Simulation summary

With HSE06 on r²SCAN geometries, we obtain for an O atom (bonded to 1 In, 1 Ga and 1 Zn; 3.21 Å from the defect) at interstitial H (charge -1; as a hydroxyl; nearest metals Zn at 2.6 Å, In at 2.7 Å, Ga at 2.7 Å, Zn at 2.8 Å and Ga at 2.9 Å) in a-InGaZnO₄ at a low density of 4.75 g/cm³ (remark: such values missed their lab check; a learned potential made the glass; metals trap two of the electrons, and in HSE06 such forms are almost never as stable as charge +1; includes a lasting rearrangement of the glass) a C_Q (e²qQ/h) of ¹⁷O of -3.59 MHz.